Simulation summary

HSE06 at r2SCAN's lattice predicts that the In(Si)-C(i) associate in diamond cubic silicon in Fd-3m (charge -1, Cs symmetry, local vibrational mode: the 3rd highest of 3, mostly of atoms other than the defect's C) has a harmonic mode frequency ω (64-site supercell, Brillouin zone sampled at one point) of 558 cm⁻¹.

rev-vdW-DF2 predicts that the band of the bend of OH bonded to two Zr (the 3rd highest in wavenumber of 4 such; one mode per cell) at the reacting site after the step O-H* + MoO2Cl2 → O-MoO2Cl* + HCl on hydroxylated monoclinic ZrO2(-111) slab carrying 4.5 bridging OH groups per square nanometer (cell area 1.3 nm²) (remark: such values missed their lab check in r2SCAN+rVV10; the product may have lower forms) has an ω_harm of 688 cm⁻¹.

r2SCAN gives Si(N) in wurtzite gallium(III) nitride in P63mc (charge 0, Cs but nearly C3v symmetry, local vibrational mode: the highest of 3, mainly a stretch of Ga-Si, in a phonon gap) (remark: its lab check passed, but had no case like this) a harmonic vibrational wavenumber of 493 cm⁻¹ and a harmonic vibrational frequency with silicon-30 substituted for the defect's silicon-28 atom of 481 cm⁻¹.

rev-vdW-DF2 gives the band of the antisymmetric deformation of SiH3 bonded to O (2 modes per cell) at the reacting site before the step O-SiH3* + H2O → O-SiH2(OH)* + H2 (earlier: SiH3(NiPr2) binds at O-H and loses NiPr2 as HNiPr2) on α-cristobalite SiO2(101) surface with 4.9 single silanol groups per nm² (cell area 1.6 nm²) (remark: such values missed their lab check in r2SCAN+rVV10) an intensity-weighted average harmonic wavenumber of 929 cm⁻¹.

r2SCAN+rVV10 predicts that a loss peak (mostly the O-H stretch of hydrogen-bonded OH bonded to two Hf) in the infrared difference spectrum (after less before, reacting groups only, field normal to the surface, 20 cm-1 line width) of the step O-H* + HfCl4 → O-HfCl3* + HCl on HfO2(-111) (monoclinic, hydroxylated, terminal OH 2.3/nm², bridging OH 2.3/nm²) (cell area 1.3 nm²) (remark: such values missed their lab check in r2SCAN+rVV10; the product may have lower forms) has an ω_harm of 3113 cm⁻¹.

r2SCAN+rVV10 predicts that the band of the bend of NH bonded to three Al (the lower in wavenumber of 2 such; 2 modes per cell) at the reacting site before the step N-H* + HfCl4 → N-HfCl3* + HCl on saturated AlN(10-10) with one Al–NH2 bond per topmost Al and one N–H bond per topmost N (cell area 0.9 nm²) has an intensity-weighted average harmonic wavenumber of 940 cm⁻¹.

rev-vdW-DF2 gives the band of the rock of CH3 bonded to O (mixed with the bend of NH bonded to two Si; 7 modes per cell) at the reacting site after the step N-H* + Hf(OMe)4 → N-Hf(OMe)3* + MeOH on β-Si3N4(0001) with 6.0 NH2 and 6.0 NH per nm² (1.5 nm² cell) (remark: such values missed their lab check in r2SCAN+rVV10; the product may have lower forms) an intensity-weighted average harmonic wavenumber of 1145 cm⁻¹.

r2SCAN+rVV10 predicts that a gain peak (mostly the Ge-H stretch of GeH bonded to three Ge) in the infrared difference spectrum (after less before, reacting groups only, field normal to the surface, 20 cm-1 line width) of the step Si2H6(g) → Si2H5* + H* (at two bonded surface atoms (bare Ge and bare Ge)) on Ge(110) slab with H atoms on the remaining surface sites (cell area 1.4 nm²) (remark: the product may have lower forms) has an ω_harm of 2065 cm⁻¹.